First-principles data

gaseous SnH3(NH2), name: amidotrihydridotin by ωB97X-D3(BJ) → maximum bond angle θ(H-Sn-N) 113 °